First-principles data

formula & case & method & remark & result \\
\hline
the Σ51 (551)[1-10] symmetric tilt grain boundary in rock-salt TaC & - & LAK + Landauer transport & the same calculation in r2SCAN missed its lab check on pure metals' clean boundaries & specific resistance 0.860 fΩ m²; mean electron reflection probability 48.6 %; Landauer conductance per area 0.5648 ×10¹⁵ S/m² \\
junction with 7 monolayers of bcc Ta(110) between two fcc Ir(111) electrodes & bottom-to-top order, 6:5:6 commensurate interface supercell (surface cells per layer), max. strain 0.9%, layer-to-layer twist of close-packed rows 19°, then 19°, top electrode twinned with respect to the bottom one & LAK + Landauer transport & the same calculation in r2SCAN missed its lab check on sharp joins of pure metals; an idealized interface & specific resistance 1.57 fΩ m²; mean electron reflection probability 74.4 %; Landauer conductance per area 0.4755 ×10¹⁵ S/m² \\
Σ83 (119)[1-10] symmetric tilt grain boundary in fcc Cu & - & r2SCAN + Landauer transport & this method missed its lab check; may depend on the cell's size & specific resistance 0.109 fΩ m²; mean electron reflection probability 10.9 %; Landauer conductance per area 0.9983 ×10¹⁵ S/m² \\
hcp Ru(0001) / 14.3 O atoms per nm² / CsCl-type RuAl(110) junction & from bottom to top, 15:8 cell coincidence, strain no more than 2%, close-packed rows aligned & PBEsol + Landauer transport & the same calculation in r2SCAN missed its lab check on sharp joins of pure metals; an idealized interface; may not be converged; its magnetic state is unsure; a lower structure may exist & specific resistance 2.26 fΩ m²; mean electron reflection probability (incident from the lower Ru) 79.4 %; mean electron reflection probability (incident from the upper RuAl) 74.9 %; Landauer conductance per area 0.3417 ×10¹⁵ S/m² \\